Calculated properties

Within r²SCAN ΔSCF, a Ga atom (with a share of the trapped electrons; neighbours O at 1.88, 1.94 and 2.08 Å; nearest metal Ga at 2.38 Å; 4.11 Å from the defect) at interstitial H (charge -1; as a hydroxyl; nearest metals Ga at 2.4 Å, Ga at 2.5 Å, Ga at 2.9 Å, Ga at 3.0 Å and Ga at 3.2 Å) in a-Ga-Zn-O (cation ratio Ga:Zn = 5:1) (remark: not checked against measurements; a learned potential made the glass; metals trap two of the electrons; includes a lasting rearrangement of the glass; without the cell's charged background, about 0.2 eV higher per unit of positive charge) is found to have a Ga 2p core-level shift (CLS) from the mean Ga binding energy in the pristine film of -0.48 eV. Within PBEsol + transition-state theory with r²SCAN vibrations, Al<sub>6</sub>Re in Cmcm, #63 (exactly stoichiometric) (remark: the same calculation in r2SCAN missed its lab check on diffusion in compounds; a lower path may exist) is found to have an E<sub>a</sub> of the formula-unit net-transport diffusivity (not tracer) at 300 °C, ∥ c of 4.27 eV, a lg(D<sub>∥c</sub>/(cm²/s)) for net, non-tracer transport of complete formula units, T = 100 °C of -54.8, a lg(D<sub>∥c</sub>/(cm²/s)) for net, non-tracer transport of complete formula units, T = 300 °C of -34.6 and a lg(D<sub>∥c</sub>/(cm²/s)) for net, non-tracer transport of complete formula units, T = 400 °C of -29.1. Within r²SCAN+rVV10, the reaction Al* + 3 F* + Hhfac(g) → Al vacancy + AlF2(hfac)(g) + HF(g) at a top Al atom (originally bonded to 6 F) on α-AlF3(01-12) at its sixfold site (1.92 nm² cell) (remark: this method missed its lab check on which materials etch) is found to have an overall ΔE per removed atom of 4.81 eV. Within PBE0-D3(BJ)//ωB97X-D3(BJ), the gas-phase insertion Ti(N(CH3)2)2Cl2 + SiCl2 → Ti(N(CH3)2)2(SiCl3)Cl (remark: the same calculation in ωB97M-V missed its lab check on activation energies) is found to have a H(TS) − H(separated reactants) at 298 K on the singlet (S = 0) surface of -50.1 kJ/mol. An O atom (neighbours Ga at 1.83 Å (which has 4 O), Zn at 1.99 Å (4 O), In at 2.04 Å (5 O)) in low-density amorphous InGaZnO<sub>4</sub> (5.24 g/cm³) (sample from quench run 7, no defects, structurally rearranged to lower energy, line broadening of 1 eV, absolute energy scale set by the measured peak of ZnO) was studied in r²SCAN with half a core hole (remark: such values missed their lab check; a learned potential made the glass), where its O K-edge onset energy (σ = 0.25 Mb) equals 531.50 eV, its centroid energy of the O K-edge absorption spectrum between 528 and 548 eV equals 538.81 eV, its O K-edge NEXAFS peak position (1st of 3) equals 535.1 eV, its O K-edge XAS peak position (peak 2 of 3) equals 538.2 eV and its photon energy at the 3rd of 3 O K-edge absorption maxima equals 540.8 eV. Within r²SCAN+rVV10, niobium cluster containing 4 atoms, supported on iridium(111) (lowest in energy among the flat-lying isomers) is found to have a d<sub>min</sub>(Nb-Nb) in the cluster of 2.85 Å, a minimum distance to surface Ir atoms of 2.41 Å, an overall charge state of the cluster from Bader charge analysis of 3.21 e, a total Hirshfeld spin moment of the cluster of 1.3 μB and an adhesion energy relative to the free cluster frozen in its supported geometry (positive = bound) of 19.04 eV. Within r2SCAN, a pair made of a H interstitial defect and a H interstitial defect in alpha-quartz germania (charge 0, C2 symmetry, local vibrational mode: the 2nd highest of 5, a rattling of H2 mixed with its rotation, which is far from harmonic, in a phonon gap) (remark: its lab check passed, but had no case like this) is found to have a harmonic wavenumber of 770 cm-1. Within rev-vdW-DF2, a parallel bilayer of CdI2-type ZnBr2 on ZrSe2 in AbC CaB stacking (sites lettered from the bottom, anions in capitals, strained to a common lattice) (remark: not checked against measurements) is found to have an electrostatic potential difference (vacuum above minus vacuum below) of 137.6 mV. Within r2SCAN, an extra W atom in borosilicate glass with four B to 15 Si (charge 0, mean over cells' lowest sites) (remark: not checked against measurements; the glass is a bond-switching model) is found to have a dissolution energy relative to bulk W of 5.37 eV and a formation energy with μ_W set to the energy of an isolated W atom of -2.55 eV. Within optB88-vdW on rev-vdW-DF2 geometries, an ordered monolayer of the phosphonic acid C6H7O3P (R-PO(OH)2 → RPO3H* + ½ H2, R = phenyl) on Ta(110) (clean surface) (Γ = 4.35 molecules nm⁻², 2/cell) (remark: this kind of calculation missed its lab check; such changes were mostly too negative; noisy by about 0.05 eV; a ring has leant over, and binds through its carbons; a proton has passed between the heads, so the equation gives their average form) is found to have a work function shift relative to the uncoated surface of -1.15 eV. Y-V co-doped Pbcn HfO<sub>2</sub> (6.25 cat.% Y, 6.25 cat.% V) (σ = 0, single SQS configuration, Hf<sub>28</sub>Y<sub>2</sub>V<sub>2</sub>O<sub>64</sub>) was studied in r²SCAN+rVV10 (remark: not checked against measurements), where its min(a<sub>pc</sub>, b<sub>pc</sub>, c<sub>pc</sub>) equals 4.912 Å, its median of the three pseudocubic lattice parameters equals 5.182 Å and its longest pseudocubic lattice constant equals 5.699 Å. Within r²SCAN+rVV10, the reaction Ga(C2H5)2* → GaC2H5* + H* + C2H4(g) (β-hydride elimination; the group's β H atom goes to a surface Ge atom that is three or more bonds from its site) at the two atoms of one dimer (Ge-Ga(C2H5)2 and Ge-H) on clean Si(001)-2×1 apart from a top layer of Ge (simulation cell of area 2.36 nm²) (remark: not checked against measurements; the surface rearranged as it relaxed) is found to have an E(separated products) − E(initial state) of 0.57 eV, a ΔE to the adsorbed products (before desorption) of 0.11 eV and a desorption energy of the gaseous byproduct of 0.47 eV. Within PBEsol, polar orthorhombic (Pca21) Hf<sub>0.5</sub>Zr<sub>0.5</sub>O<sub>2</sub> with Y on 6.25% of the cation sites and W on 3.12% of the cation sites (σ = 0, single SQS configuration, Zr<sub>15</sub>Hf<sub>14</sub>Y<sub>2</sub>WO<sub>64</sub>) (remark: not checked against measurements) is found to have an arithmetic mean of the Voigt and Reuss bulk moduli of 204 GPa and a shear modulus (Voigt–Reuss–Hill average) of 103 GPa. WF<sub>6</sub> on an otherwise clean Re(0001) surface (0.95 intact molecules per nm²) was studied in r²SCAN+rVV10 (remark: partly dissociated, with a bond stretched by over 18%; at best metastable, as a reacted form is lower in r2SCAN+rVV10), where its substrate deformation energy E<sub>def</sub>,sub equals 0.37 eV, its distortion energy of the adsorbate, E<sub>dist</sub>,ads equals 4.88 eV, its interaction energy between the distorted adsorbate and distorted surface equals -6.51 eV and its nonlocal dispersion contribution to the adsorption energy equals -0.64 eV. the oxidation of the Ge–Si bond in the SiGe cluster model GeH<sub>2</sub>(SiH<sub>3</sub>)-SiH<sub>3</sub> by H<sub>2</sub>O<sub>2</sub> in aqueous solution (one-step oxidation at an etchant concentration of 1 mol/L, without further explicit waters) was studied in B3LYP-D4/C-PCM (remark: this method missed its lab check; ωB97M-V's barriers for Ge and SiGe are far above those from measured etch rates), where its Gibbs free energy at 25 °C of the upper point relative to the lower point (points taken from the ωB97M-V barrier) equals 166.9 kJ/mol. Within r²SCAN ΔSCF, the nearest metal to an H on metal at an O vacancy holding two H (charge +2) in a-In-Ga-O (cation ratio In:Ga = 1:2) (remark: not checked against measurements; a learned potential made the glass; without the cell's charged background, about 0.2 eV higher per unit of positive charge; some sites aren't minima in HSE06; some sites include a lasting rearrangement of the glass) is found to have an average Ga 2p binding energy shift for 8 sites occupied by Ga, with respect to the Ga average in the defect-free film of 0.20 eV, a lower end of the range of Ga 2p binding-energy shifts ΔE<sub>b</sub> at 8 Ga sites (zero at the Ga mean of the film without defects) of -0.04 eV, a ΔBE(Ga 2p) relative to the Ga mean in the defect-free film (max of 8 Ga sites) of 0.53 eV, an average Ga 2p binding energy of the 4 sites bonded to 3 O and 1 H minus the average for Ga in the defect-free film of 0.20 eV and an average Ga 2p binding energy of the 4 sites bonded to 4 O and 1 H minus the average for Ga in the defect-free film of 0.21 eV. Within r²SCAN+rVV10, a substrate-free HfO<sub>2</sub> film 8 cation layers thick, cut parallel to the (110) plane of the tetragonal P42/nmc crystal (indexed with a = 3.6 Å, b = 3.6 Å, c = 5.2 Å, no adsorbates) (remark: the same calculation in HSE06 missed its lab check; it may have no barrier to the lower form; only metastable; the k-mesh can miss a band edge) is found to have an ionisation energy from the bulk band edge (face with the higher vacuum level) of 8.20 eV and an ionization energy (IE) from the bulk VBM to the lower of the two faces' vacuum levels of 8.13 eV. Within r²SCAN ΔSCF, an In atom (with a share of the trapped electrons; neighbours O at 2.09, 2.14 and 2.15 Å; nearest metal In at 2.89 Å; 2.1 Å from the defect) at an O vacancy holding one H (charge -1; as H on metal; the missing O was bonded to 4 In; nearest metals In at 2.1 Å, In at 2.1 Å, In at 2.5 Å, In at 2.6 Å and In at 2.8 Å) in amorphous In-Ga-Zn oxide (In:Ga:Zn = 3:1:1) (remark: not checked against measurements; a learned potential made the glass; it may ionize in a larger cell; metals trap two of the electrons, and in HSE06 such forms are almost never as stable as charge +1; without the cell's charged background, about 0.2 eV higher per unit of positive charge) is found to have an In 3d core-level shift (CLS) from the mean In binding energy in the pristine film of -0.86 eV. an O vacancy with added N near the interface of amorphous Al2O3 on amorphous InGaZnO4 (2.4 Å into the amorphous InGaZnO4 from interface 1) was studied in r2SCAN (remark: one site in one model; a metastable level in HSE06; the glass itself may hold the carrier; the defect moves or rebonds away from this site; includes a wider rearrangement of the stack; the same calculation in HSE06 missed its lab check), where its trap energy E<sub>T</sub> − E<sub>V</sub> for the +5/+4 transition, with respect to the a-InGaZnO<sub>4</sub> valence band equals 1.30 eV. The reaction O-GaCl2* + H2O → O-GaCl(OH)* + HCl (co-reactant's ligand exchange; following O-H* + GaCl3 → O-GaCl2* + HCl; the grafted Ga is bonded to one O and one OH of the surface) on hydroxylated rutile SnO<sub>2</sub>(110) at terminal and bridging OH coverages of 4.7 and 4.7 per nm² (surface supercell of 1.29 nm²) was studied in r²SCAN+rVV10 (remark: sensitive to the slab's thickness), where its Bader charge on the reacting Ga atom in the transition state equals 1.89 e, its Bader charge on the reacting Cl atom in the transition state equals -0.66 e, its Bader charge on the reacting O atom in the transition state equals -1.23 e and its Bader charge on the reacting H atom in the transition state equals 0.54 e. Within r²SCAN+rVV10, the band of the O-H stretch of hydrogen-bonded OH bonded to Ge (mixed with the O-H stretch of hydrogen-bonded OH bonded to Si; the lower in wavenumber of 2 such; one mode per cell) at the reacting site before the step Ge-O-H* + HfCl4 → Ge-O-HfCl3* + HCl (earlier: GeCl4 binds at O-H and loses Cl as HCl, then H2O replaces the grafted group's Cl with OH, releasing HCl (three times)) on (101) surface of α-cristobalite SiO<sub>2</sub> with 4.9 Q³ silanols/nm² (simulation cell of 1.6 nm²) (remark: such values missed their lab check in r2SCAN+rVV10; rough for a hydrogen-bonded group) is found to have a 0→1 transition wavenumber (Morse oscillator estimate) of 3119 cm-1. A C atom (in CO; bonded to O, and to 3 Co of the surface) of the adsorbed product of the step Mo(CO)6 → Mo(CO)5* + CO* on adsorbate-free Co (0001) facet (coverage = 1.19/nm2) was studied in PBEsol ΔSCF on r²SCAN+rVV10 geometries (remark: its lab check passed, but had no case like this; the product may have lower forms), where its C 1s core-level binding energy (CLBE, Fermi-level reference, aligned to one measured peak) equals 285.33 eV. the reaction Ti(N(CH3)2)2Cl2* → Ti(CH3NCH2)(N(CH3)2)Cl2* + H* on Al-terminated Al3Ti(110) precovered with 2.9 N(CH3)2 per nm² (A = 1.4 nm²) was studied in optB88-vdW//rev-vdW-DF2 (remark: the same calculation in rev-vdW-DF2 missed its lab check on clean surfaces' barriers; the program warned about an electronic state; the layer rearranges into a higher form than its reference, and a lower one may exist), where its saddle-point energy with respect to the gaseous reactant equals 0.47 eV and its transition-state destabilization relative to the clean surface, both energies referenced to the gas (positive = less stable) equals 1.03 eV. Within ωB97M-V/SMD//B3LYP-D4, the aqueous cleavage of the Si-Ge bond of SiH2(OH)-GeH3 (a cluster model of SiGe) by OH⁻ with N(CH3)4⁺ (3 further explicit waters, etchant at 1 mol/L, its parts already together, associative path) (remark: this method missed its lab check) is found to have an electronic energy of the post-reaction complex with respect to the separated reactants of -153.8 kJ/mol.